DFT results

Compound & Case & Functional & Remark & Average chain tilt angle with respect to the surface normal [deg] \\
\hline
adsorbate-free Cu(100) surface & ordered monolayer of the phosphonic acid C12H27O3P (R-PO(OH)2 → RPO3H* + ½ H2, R = dodecyl), areal density 4.51 nm⁻², 2-molecule supercell & rev-vdW-DF2 & this kind of calculation missed its lab check; such tilts were far too large & 38.5 \\